Simulation summary

Within hybrid DFT (HSE06), H_i near the amorphous-Al2O3/β-Ga2O3(-201) heterointerface (4.3 Å into the β-Ga2O3 from interface 1, bonded to 1 O at charge +1, bonded to 2 Ga at charge -1) (remark: one site in one model; one charge is only metastable; this method missed its lab check) is found to have a defect transition energy (+1/-1) measured upward from the top of the β-Ga2O3 valence band of 4.36 eV, a transition level below conduction band of β-Ga2O3 (+1/-1) of -0.17 eV, an Et − Ev (+1/-1), a-Al2O3 of 3.67 eV and an E_CBM(a-Al2O3) − ε(+1/-1) of 1.77 eV.
Within TASK, a near-interface O vacancy in a-SiO2/β-Ga2O3(010) (site 5.3 Å inside β-Ga2O3, measured from interface 1, coordinated by 3 Ga) (remark: one site in one model; the same calculation in HSE06 missed its lab check) is found to have a defect transition energy (+2/0) measured upward from the top of the β-Ga2O3 valence band of 2.14 eV.